Calculated properties

We ran HSE on interstitial H next to interstitial H in rutile TiO2 in P42/mnm (charge +1, spin 1/2, about C1 symmetry, nucleus: Ti with 6 O at 1.87 to 2.03 Å, 2.87 Å from the atom with the most spin) (remark: hardly checked against measurements for such a metal; this charge is never the stable one; much of the isotropic part may be the PAW potential's error; the orbital term is left out, and may be large) and found that its principal value of A(⁴⁷Ti) with the smallest magnitude is -0.28 MHz, its principal value of A(⁴⁷Ti) with the second-largest magnitude is 1.90 MHz, its principal titanium-47 hyperfine parameter of greatest magnitude is 3.73 MHz and its a_iso^core(⁴⁷Ti) is 4.51 MHz.